formula	system	functional	remark	⁷¹Ga quadrupolar coupling constant C_Q [MHz]
amorphous InGaZnO$_{4}$ cooled from the melt at 270 K/ps	Ga atom (bonded to 4 O; 3.51 Å from the defect) at interstitial H (charge -1; as H on metal; nearest metals Zn at 1.7 Å, In at 1.8 Å, Ga at 3.0 Å, Zn at 3.0 Å and Ga at 3.5 Å)	LAK on r²SCAN geometries	such values missed their lab check; a learned potential made the glass; usually not the lowest form at this charge	-22.2